Simulation summary

compound & system & method & remark & d_Ru-H [angstrom] & shortest Ru–Ru bond [angstrom] & max. Ru-Ru bond distance [angstrom] \\
\hline
bare Ru(0001) & surface Ru atom (bonded to H and 9 Ru; level with the adsorbate-free surface's top heavy atom; one of 3 alike) beside reacted HCl (split into Cl (on Ru) and H (on Ru)), coverage 0.99 per nm² & r2SCAN+rVV10 & other products may be lower & 1.90 & 2.57 & 2.74 \\